(001)-oriented MnP-type ZrTe surface, outermost layer Te, subsurface Zr | r2SCAN meta-GGA | surface energy per unit area 1.09 J/m2
RbY3F10 (space group Fm-3m), (100) surface, ending in Y over half a plane of Rb and 4 F | r2SCAN meta-GGA | surface energy per unit area 0.73 J/m2
dysprosium copper antimonide DyCuSb₂ (space group P4/nmm, no. 129), (001) facet, outermost layer a half layer of Sb, subsurface Dy | r2SCAN meta-GGA | surface energy per unit area 0.70 J/m2
Ba-Pt-Al compound Ba₃Pt₄Al₄ (space group Cmcm, no. 63), (110) facet, outermost layer Ba, subsurface Pt | r2SCAN meta-GGA | surface energy per unit area 0.70 J/m2
barium hafnium oxide Ba₂HfO₄ (space group I4/mmm, no. 139), (100) facet, outermost layer Ba₂HfO₄, subsurface Ba₂HfO₄ | r2SCAN meta-GGA | surface energy per unit area 1.02 J/m2
potassium niobium sulfide K₃NbS₄ (space group Pnma, no. 62), (001) facet, outermost layer S, subsurface 2 K | r2SCAN+rVV10 | surface energy per unit area 0.38 J/m2
(100)-oriented InTeSe₃ surface (space group P2₁/m, no. 11), outermost layer Se, subsurface Te, Se and In | r2SCAN+rVV10 | surface energy per unit area 0.42 J/m2
magnesium molybdenum oxide MgMo₂O₅ (space group Cmcm, no. 63), (001) facet, outermost layer O, subsurface Mo | r2SCAN+U | surface energy per unit area 1.01 J/m2